Simulation summary

With HSE06-D3(BJ)//r²SCAN+rVV10 with a CCSD(T) cluster correction, we obtain for the etch step (*Si)SiCl3 + Cl2(g) → *SiCl + SiCl4(g) (Cl2 breaking the last Si-Si back bond) on Si(111), with one H on each top Si atom (1.15 nm² cell) (remark: not checked against measurements) a ΔE_ads before reaction (negative if bound) of -0.27 eV, a reaction energy from the separated reactants to the separated products of -3.15 eV, an energy change from the separated reactants to the products as adsorbed, desorption not included of -3.39 eV and a product desorption energy of 0.24 eV.